First-principles data

compound & symmetry & functional & computed Eg [eV] \\
\hline
ScMn2Ga4 & I4/mmm & WC & 0.00 \\
CoCu11 & C2/m & PBEsol+SOC & 0.00 \\